| crystal | space group | case | theory | remark | result |
|---|---|---|---|---|---|
| BaPt4Ge12 | Im-3 | r2SCAN structure | LAK + Boltzmann transport with a constant mean free path | the same calculation in r2SCAN missed its lab check | ordinary weak-field Hall coefficient at 295 K (negative if electron-like) 5.15 ×10⁻¹⁰ m³/C |
| zirconium diphosphide | Pnma | r²SCAN geometry, b < a < c setting | HSE06 + Boltzmann transport with a constant mean free path | the same calculation in r2SCAN missed its lab check; the mean Hall coefficient's sign depends on the scattering that is assumed; so anisotropic that a polycrystal's value can lie far from the mean | ordinary weak-field Hall coefficient at 295 K (negative if electron-like) (field along a) 31.4 ×10⁻¹⁰ m³/C; ordinary weak-field Hall coefficient at 295 K (negative if electron-like) (field along b) -38.0 ×10⁻¹⁰ m³/C; ordinary weak-field Hall coefficient at 295 K (negative if electron-like) (field along c) 3.61 ×10⁻¹⁰ m³/C; ordinary weak-field Hall coefficient at 295 K (negative if electron-like) (averaged over directions) -0.981 ×10⁻¹⁰ m³/C |
| LaNi4Si | Cmmm | r2SCAN structure, axes c < a < b | HSE06 + Boltzmann transport with a constant relaxation time | the same calculation in r2SCAN missed its lab check on Hall coefficients for a constant mean free path | ordinary weak-field Hall coefficient at 295 K (negative if electron-like) (field along a) 1.02 ×10⁻¹⁰ m³/C; ordinary weak-field Hall coefficient at 295 K (negative if electron-like) (field along b) 1.77 ×10⁻¹⁰ m³/C; ordinary weak-field Hall coefficient at 295 K (negative if electron-like) (field along c) -4.31 ×10⁻¹⁰ m³/C; ordinary weak-field Hall coefficient at 295 K (negative if electron-like) (averaged over directions) -0.509 ×10⁻¹⁰ m³/C |
| CaGa₂Al₂ | I4/mmm | cell and coordinates from the r²SCAN meta-GGA | r2SCAN + Boltzmann transport with a constant mean free path | this method missed its lab check; the mean Hall coefficient's sign depends on the scattering that is assumed; the bands' parts of the mean Hall coefficient nearly cancel, so unequal scattering could change even its sign; so anisotropic that a polycrystal's value can lie far from the mean | ordinary weak-field Hall coefficient at 295 K (negative if electron-like) (field along a) 1.47 ×10⁻¹⁰ m³/C; ordinary weak-field Hall coefficient at 295 K (negative if electron-like) (field along c) -3.14 ×10⁻¹⁰ m³/C; ordinary weak-field Hall coefficient at 295 K (negative if electron-like) (averaged over directions) -0.065 ×10⁻¹⁰ m³/C |
| BaTaSe₃ | P6₃/mmc | cell and coordinates from the r²SCAN meta-GGA | r2SCAN+SOC + Boltzmann transport with a constant relaxation time | the same calculation in r2SCAN missed its lab check on Hall coefficients for a constant mean free path; without dispersion, so weakly bound layers or chains may lie too far apart; so anisotropic that a polycrystal's value can lie far from the mean | ordinary weak-field Hall coefficient at 295 K (negative if electron-like) (field along a) -4.45 ×10⁻¹⁰ m³/C; ordinary weak-field Hall coefficient at 295 K (negative if electron-like) (field along c) -38.8 ×10⁻¹⁰ m³/C; ordinary weak-field Hall coefficient at 295 K (negative if electron-like) (averaged over directions) -15.9 ×10⁻¹⁰ m³/C |
| TaBe3 | R-3m | r2SCAN structure | r2SCAN + Boltzmann transport with a constant mean free path | this method missed its lab check; the mean Hall coefficient's sign depends on the scattering that is assumed; the bands' parts of the mean Hall coefficient nearly cancel, so unequal scattering could change even its sign | ordinary weak-field Hall coefficient at 295 K (negative if electron-like) (field along a) -0.453 ×10⁻¹⁰ m³/C; ordinary weak-field Hall coefficient at 295 K (negative if electron-like) (field along c) -2.03 ×10⁻¹⁰ m³/C; ordinary weak-field Hall coefficient at 295 K (negative if electron-like) (averaged over directions) -0.978 ×10⁻¹⁰ m³/C |
| Zr₇As₄ | C2/m | relaxed using the r2SCAN functional, b the shortest axis and a the longest | PBEsol + Boltzmann transport with a constant mean free path | the same calculation in r2SCAN missed its lab check; a component's sign depends on the scattering that is assumed; so anisotropic that a polycrystal's value can lie far from the mean | ordinary weak-field Hall coefficient at 295 K (negative if electron-like) (averaged over directions) 0.307 ×10⁻¹⁰ m³/C |
| BaMo₃Se₃ | P6₃/m | cell and coordinates from the r²SCAN meta-GGA | HSE06 + Boltzmann transport with a constant relaxation time | the same calculation in r2SCAN missed its lab check on Hall coefficients for a constant mean free path; the mean Hall coefficient's sign depends on the scattering that is assumed; may not be converged; so anisotropic that a polycrystal's value can lie far from the mean; numerically unsure, as it hardly conducts in one direction | ordinary weak-field Hall coefficient at 295 K (negative if electron-like) (field along a) -3.58 ×10⁻¹⁰ m³/C; ordinary weak-field Hall coefficient at 295 K (negative if electron-like) (field along c) 50.2 ×10⁻¹⁰ m³/C; ordinary weak-field Hall coefficient at 295 K (negative if electron-like) (averaged over directions) 14.4 ×10⁻¹⁰ m³/C |
| K₂Mg₅Sn₃ | I4/mmm | cell and coordinates from the r²SCAN meta-GGA | r2SCAN+SOC + Boltzmann transport with a constant mean free path | the same calculation in r2SCAN missed its lab check; a component's sign depends on the scattering that is assumed; so anisotropic that a polycrystal's value can lie far from the mean | ordinary weak-field Hall coefficient at 295 K (negative if electron-like) (field along a) 40.2 ×10⁻¹⁰ m³/C; ordinary weak-field Hall coefficient at 295 K (negative if electron-like) (field along c) 44.3 ×10⁻¹⁰ m³/C; ordinary weak-field Hall coefficient at 295 K (negative if electron-like) (averaged over directions) 41.5 ×10⁻¹⁰ m³/C |
| hexagonal vanadium disilicide | - | - | r2SCAN + Boltzmann transport with electron-phonon scattering | this method missed its lab check on Hall coefficients for a constant mean free path | ordinary weak-field Hall coefficient at 295 K (negative if electron-like) (field along a) -3.46 ×10⁻¹⁰ m³/C; ordinary weak-field Hall coefficient at 295 K (negative if electron-like) (field along c) 2.12 ×10⁻¹⁰ m³/C; ordinary weak-field Hall coefficient at 295 K (negative if electron-like) (averaged over directions) -1.60 ×10⁻¹⁰ m³/C; phonon-limited Hall mobility at 295 K (from the means over directions) 3.1 cm²/(V s) |
| Mg2Ru5B4 | Pbam | r2SCAN structure, axes c < a < b | PBEsol + Boltzmann transport with a constant mean free path | the same calculation in r2SCAN missed its lab check; a component's sign depends on the scattering that is assumed; so anisotropic that a polycrystal's value can lie far from the mean | ordinary weak-field Hall coefficient at 295 K (negative if electron-like) (field along a) 3.35 ×10⁻¹⁰ m³/C; ordinary weak-field Hall coefficient at 295 K (negative if electron-like) (field along b) 4.46 ×10⁻¹⁰ m³/C; ordinary weak-field Hall coefficient at 295 K (negative if electron-like) (field along c) -2.19 ×10⁻¹⁰ m³/C; ordinary weak-field Hall coefficient at 295 K (negative if electron-like) (averaged over directions) 1.87 ×10⁻¹⁰ m³/C |
| L12 Pd₃Sn | Pm-3m | cell and coordinates from the r²SCAN meta-GGA | HSE06 + Boltzmann transport with a constant mean free path | the same calculation in r2SCAN missed its lab check | ordinary weak-field Hall coefficient at 295 K (negative if electron-like) 31.5 ×10⁻¹⁰ m³/C |
| Pt₃Bi₂S₂ | I2₁3 | cell and coordinates from the r²SCAN meta-GGA | PBEsol + Boltzmann transport with a constant mean free path | the same calculation in r2SCAN missed its lab check | ordinary weak-field Hall coefficient at 295 K (negative if electron-like) 2.00 ×10⁻¹⁰ m³/C |
| Pd₅Ga₃ | Pbam | at the r2SCAN equilibrium geometry, lattice constants ordered c < a < b | HSE06 + Boltzmann transport with a constant relaxation time | the same calculation in r2SCAN missed its lab check on Hall coefficients for a constant mean free path; a component's sign depends on the scattering that is assumed | ordinary weak-field Hall coefficient at 295 K (negative if electron-like) (field along a) -0.067 ×10⁻¹⁰ m³/C; ordinary weak-field Hall coefficient at 295 K (negative if electron-like) (field along b) 1.17 ×10⁻¹⁰ m³/C; ordinary weak-field Hall coefficient at 295 K (negative if electron-like) (field along c) -1.55 ×10⁻¹⁰ m³/C; ordinary weak-field Hall coefficient at 295 K (negative if electron-like) (averaged over directions) -0.151 ×10⁻¹⁰ m³/C |
| Sr₂Rh₅B₄ | Fmmm | relaxed using the r2SCAN functional, a the shortest axis and c the longest | PBEsol + Boltzmann transport with a constant relaxation time | the same calculation in r2SCAN missed its lab check on Hall coefficients for a constant mean free path | ordinary weak-field Hall coefficient at 295 K (negative if electron-like) (field along a) 3.65 ×10⁻¹⁰ m³/C; ordinary weak-field Hall coefficient at 295 K (negative if electron-like) (field along b) 7.22 ×10⁻¹⁰ m³/C; ordinary weak-field Hall coefficient at 295 K (negative if electron-like) (field along c) 7.53 ×10⁻¹⁰ m³/C; ordinary weak-field Hall coefficient at 295 K (negative if electron-like) (averaged over directions) 6.13 ×10⁻¹⁰ m³/C |
| Zr2CuSi4 | Cmcm | r2SCAN structure, axes c < a < b | r2SCAN+SOC + Boltzmann transport with a constant relaxation time | the same calculation in r2SCAN missed its lab check on Hall coefficients for a constant mean free path; a component's sign depends on the scattering that is assumed; so anisotropic that a polycrystal's value can lie far from the mean | ordinary weak-field Hall coefficient at 295 K (negative if electron-like) (field along a) 8.02 ×10⁻¹⁰ m³/C; ordinary weak-field Hall coefficient at 295 K (negative if electron-like) (field along b) -0.623 ×10⁻¹⁰ m³/C; ordinary weak-field Hall coefficient at 295 K (negative if electron-like) (field along c) 11.7 ×10⁻¹⁰ m³/C; ordinary weak-field Hall coefficient at 295 K (negative if electron-like) (averaged over directions) 6.38 ×10⁻¹⁰ m³/C |
| MgNi6Ge6 | P6/mmm | r2SCAN structure | HSE06 + Boltzmann transport with a constant relaxation time | the same calculation in r2SCAN missed its lab check on Hall coefficients for a constant mean free path; so anisotropic that a polycrystal's value can lie far from the mean | ordinary weak-field Hall coefficient at 295 K (negative if electron-like) (field along a) -0.953 ×10⁻¹⁰ m³/C; ordinary weak-field Hall coefficient at 295 K (negative if electron-like) (field along c) -4.87 ×10⁻¹⁰ m³/C; ordinary weak-field Hall coefficient at 295 K (negative if electron-like) (averaged over directions) -2.26 ×10⁻¹⁰ m³/C |
| Y₂Ni₃Si₅ | Ibam | at the r2SCAN equilibrium geometry, lattice constants ordered c < a < b | LAK + Boltzmann transport with a constant relaxation time | the same calculation in r2SCAN missed its lab check on Hall coefficients for a constant mean free path | ordinary weak-field Hall coefficient at 295 K (negative if electron-like) (field along a) 7.96 ×10⁻¹⁰ m³/C; ordinary weak-field Hall coefficient at 295 K (negative if electron-like) (field along b) 9.37 ×10⁻¹⁰ m³/C; ordinary weak-field Hall coefficient at 295 K (negative if electron-like) (field along c) 14.8 ×10⁻¹⁰ m³/C; ordinary weak-field Hall coefficient at 295 K (negative if electron-like) (averaged over directions) 10.7 ×10⁻¹⁰ m³/C |
| SrPdIn4 | Cmcm | r2SCAN structure, axes a < c < b | HSE06 + Boltzmann transport with a constant mean free path | the same calculation in r2SCAN missed its lab check; a component's sign depends on the scattering that is assumed | ordinary weak-field Hall coefficient at 295 K (negative if electron-like) (field along a) 0.928 ×10⁻¹⁰ m³/C; ordinary weak-field Hall coefficient at 295 K (negative if electron-like) (field along b) 1.08 ×10⁻¹⁰ m³/C; ordinary weak-field Hall coefficient at 295 K (negative if electron-like) (field along c) 1.96 ×10⁻¹⁰ m³/C; ordinary weak-field Hall coefficient at 295 K (negative if electron-like) (averaged over directions) 1.32 ×10⁻¹⁰ m³/C |
| RbAu₃Ga₂ | Pnma | relaxed using the r2SCAN functional, b the shortest axis and a the longest | r2SCAN+SOC + Boltzmann transport with a constant relaxation time | the same calculation in r2SCAN missed its lab check on Hall coefficients for a constant mean free path; so anisotropic that a polycrystal's value can lie far from the mean | ordinary weak-field Hall coefficient at 295 K (negative if electron-like) (field along a) -1.63 ×10⁻¹⁰ m³/C; ordinary weak-field Hall coefficient at 295 K (negative if electron-like) (field along b) 25.4 ×10⁻¹⁰ m³/C; ordinary weak-field Hall coefficient at 295 K (negative if electron-like) (field along c) 5.15 ×10⁻¹⁰ m³/C; ordinary weak-field Hall coefficient at 295 K (negative if electron-like) (averaged over directions) 9.65 ×10⁻¹⁰ m³/C |
| Zr5ZnSn3 | P63/mcm | r2SCAN structure | PBEsol + Boltzmann transport with a constant relaxation time | the same calculation in r2SCAN missed its lab check on Hall coefficients for a constant mean free path; so anisotropic that a polycrystal's value can lie far from the mean | ordinary weak-field Hall coefficient at 295 K (negative if electron-like) (field along a) -2.71 ×10⁻¹⁰ m³/C; ordinary weak-field Hall coefficient at 295 K (negative if electron-like) (field along c) 13.5 ×10⁻¹⁰ m³/C; ordinary weak-field Hall coefficient at 295 K (negative if electron-like) (averaged over directions) 2.69 ×10⁻¹⁰ m³/C |
| LuCoGa5 | P4/mmm | r2SCAN structure | r2SCAN + Boltzmann transport with a constant mean free path | this method missed its lab check; the mean Hall coefficient's sign depends on the scattering that is assumed; the bands' parts of the mean Hall coefficient nearly cancel, so unequal scattering could change even its sign | ordinary weak-field Hall coefficient at 295 K (negative if electron-like) (field along a) 2.64 ×10⁻¹⁰ m³/C; ordinary weak-field Hall coefficient at 295 K (negative if electron-like) (field along c) -2.35 ×10⁻¹⁰ m³/C; ordinary weak-field Hall coefficient at 295 K (negative if electron-like) (averaged over directions) 0.978 ×10⁻¹⁰ m³/C |
| Ni₂SbTe₂ | P6₃/mmc | cell and coordinates from the r²SCAN meta-GGA | LAK + Boltzmann transport with a constant mean free path | the same calculation in r2SCAN missed its lab check; without dispersion, so weakly bound layers or chains may lie too far apart; a component's sign depends on the scattering that is assumed; so anisotropic that a polycrystal's value can lie far from the mean | ordinary weak-field Hall coefficient at 295 K (negative if electron-like) (field along a) 4.44 ×10⁻¹⁰ m³/C; ordinary weak-field Hall coefficient at 295 K (negative if electron-like) (field along c) 7.35 ×10⁻¹⁰ m³/C; ordinary weak-field Hall coefficient at 295 K (negative if electron-like) (averaged over directions) 5.41 ×10⁻¹⁰ m³/C |
| La₃Ru₈B₆ | Fmmm | relaxed using the r2SCAN functional, a the shortest axis and c the longest | PBEsol + Boltzmann transport with a constant relaxation time | the same calculation in r2SCAN missed its lab check on Hall coefficients for a constant mean free path; a component's sign depends on the scattering that is assumed | ordinary weak-field Hall coefficient at 295 K (negative if electron-like) (field along a) 1.71 ×10⁻¹⁰ m³/C; ordinary weak-field Hall coefficient at 295 K (negative if electron-like) (field along b) 2.44 ×10⁻¹⁰ m³/C; ordinary weak-field Hall coefficient at 295 K (negative if electron-like) (field along c) -2.21 ×10⁻¹⁰ m³/C; ordinary weak-field Hall coefficient at 295 K (negative if electron-like) (averaged over directions) 0.649 ×10⁻¹⁰ m³/C |